Q: What does r²SCAN+rVV10 give for PbGe2Br6 (C2/m)?
A: The effective mass of electrons is 0.41 m_e.

Task: estimate the HSE06 result for MgCd3Zn2S6 (P31m).
Answer: volume 23.1 Å^3/atom

Q: What does MVS give for Ge substituting for Si (next to 1 Si and 3 Sn) in Sn3Si2 (Cm) (1 in 12)?
A: The density of states within about 0.4 eV of the Fermi energy is 0.046 states/eV per atom.

Q: What does r²SCAN-L give for MgCrO3 (R-3)?
A: The net spin moment is 0.40 μB/atom.

Q: What does HSE12s give for intermetallic InSnBi (P3m1)?
A: The computed band-gap energy is 0.00 eV.

Task: estimate the PET-OMat-S (machine-learned potential) result for platinum nickel palladium germanide (Pt2NiPdGe2) (P-4m2).
Answer: enthalpy of mixing ΔH_mix from the P4/nmm end members PtNiGe and PtPdGe 14.87 meV atom⁻¹

Q: What does PBEsol give for the (110) surface plane of barium iridium oxide (Ba2Ir3O8) (C2/m) (t_film = 11.1 Å)?
A: The work function Φ is 3.53 eV.

Q: What does MACE-MPA-0 (machine-learned potential) give for magnesium cadmium mercury selenide (Mg2CdHgSe4) (I-42m)?
A: The G_VRH is 15.19 GPa, the modulus of elasticity (Hill average) is 40.58 GPa, the c11 is 53.58 GPa, the c12 is 35.96 GPa, the c13 is 35.20 GPa and the c33 is 50.48 GPa.

Task: estimate the r2SCAN result for Se substituting for Cu in La2Cu2O5 (Pbam) (1 in 8).
Answer: lattice parameter a 5.500 Å, unit-cell edge length b 10.57 Å, unit-cell parameter c 3.886 Å and volumetric strain based on volume per atom 1.560 %

Task: estimate the r2SCAN result for Ag2HgBr4 (silver tetrabromomercurate) (I-42m).
Answer: computed maximum gap around the Fermi energy 1.470 eV and computed ε(lowest unoccupied) − ε(highest occupied) 1.470 eV

Q: What does PET-OMAD-S (machine-learned potential) give for intermetallic La4Au2Ag3 (P-3m1)?
A: The volume is 24.8 Å^3/atom.

Q: What does r2SCAN give for La4Br5Cl (010) (C2/m) (t_film = 6.0 Å)?
A: The density of states within about 0.2 eV of the Fermi energy is 0.646 states/eV per atom.

Task: estimate the PBEsol+DMFT result for Ca_{Gd} in Heusler GdPd2In (1-in-8 replacement).
Answer: largest persistent d-electron local moment in the paramagnet 0.015 μB and maximum instantaneous local moment of a d shell 0.733 μB

Task: estimate the BEEF-vdW result for the (110) surface of MgTiCuIn (P4mm) (4.3 Å film) (remark: doubtful: it includes the strain energy of another functional's geometry).
Answer: specific surface energy 1.03 J m-2

Task: estimate the PBEsol result for intermetallic Pt2ZnGa2 (100) (P4/mbm) (t_film = 6.9 Å).
Answer: computed band-gap energy 0.00 eV

Task: estimate the r2SCAN result for Y2CN2O2 (11-20) (P-3m1) (t_film = 9.2 Å).
Answer: CBM depth below vacuum 1.20 eV

Q: What does HSE06 give for neutral V_{Y} (next to 6 Se) in Y2Tl2SSe3 (P3m1) (simulation box of 32 atoms) (remark: doubtful)?
A: The M_tot per cell is 1 μB.

Q: What does rMS-RPBEl give for As_{P} (next to 2 Pd and 2 Si) in PdSi2P3 (Imm2) (1-in-15 replacement) (remark: doubtful: it includes the strain energy of another functional's geometry)?
A: The substitutional energy is 0.24 eV.

Q: What does rVV10 give for Sc substituting for In (site 2 of 2) in CdIn2Se4 (Fmm2) (1 in 8)?
A: The computed maximum gap around the Fermi energy is 0.848 eV and the computed ε(lowest unoccupied) − ε(highest occupied) is 0.848 eV.
Experimentally, undoped CdIn2Se4 (α, P-42m) has a band gap of 1.61 eV (83 K, indirect, photoconductivity).

Task: estimate the PET-OMAD-S (machine-learned potential) result for Ta2Mo2S7Se (Cm) (remark: doubtful: it includes the strain energy of another functional's geometry).
Answer: formation energy -1.03 eV per atom

Q: What does r2SCAN give for the (001) surface of LaZnAl (Pnma) (11.2 Å film)?
A: The work function Φ is 2.83 eV.

Q: What does r2SCAN give for intermetallic AgPt3Au4Al8 (P1)?
A: The mean Pt–neighbor distance (11 nearest neighbors) is 2.802 Å.

Q: What does AM05 give for neutral V_{Te} in SnGe5Se5Te (P3m1) (48-atom simulation cell, with respect to the elemental phases) (remark: doubtful: it includes the strain energy of another functional's geometry)?
A: The energy of formation is 2.01 eV.

Task: estimate the PET-OMat-S (machine-learned potential) result for the (101) surface plane of barium lead chloride (BaPbCl4) (P4/mmm) (t_film = 12.2 Å).
Answer: specific surface energy 0.14 J m-2

Q: What does MACE-MPA-0 (machine-learned potential) give for Mn_{Ti} (next to 4 Ir, 4 Rh and 4 Ti) in intermetallic Ti3IrRh2 (P4/mmm) (1-in-12 replacement)?
A: The substitutional energy is 0.80 eV.

Task: estimate the HSE06 result for the (11-20) surface plane of uranium lanthanum oxide (ULa2O6) (P-3m1) (t_film = 3.9 Å).
Answer: ionization potential 6.07 eV

Q: What does HSEsol give for intermetallic Y2CoZn (110) (P4/mmm) (t_film = 9.6 Å) (remark: doubtful)?
A: The work function Φ is 3.35 eV.

Q: What does r2SCAN give for intermetallic Y2Au2Pb (100) (P4_2/mnm) (t_film = 7.9 Å)?
A: The mean nearest-neighbour distance is 2.959 Å, the distance between the top and bottom atomic planes of the slab is 6.237 Å and the minimum atomic pair distance r_min is 2.887 Å.

Q: What does PBEsol give for the (100) surface plane of lead tin telluride (Pb4SnTe5) (Immm) (t_film = 9.1 Å)?
A: The ionization potential is 4.59 eV.

Q: What does PBEsol give for the (001) surface of SrGaP (Pnma) (8.7 Å film)?
A: The work function Φ is 3.66 eV.

Q: What does PBEsol give for lanthanum yttrium rhodium germanide (LaYRh2Ge4) (C2/m)?
A: The density of states within about 0.4 eV of the Fermi energy is 0.434 states/eV per atom.

Task: estimate the MACE-MPA-0 (machine-learned potential) result for N substituting for Te in Cu2AlTeSe2 (Cm) (1 in 6).
Answer: substitutional energy 1.04 eV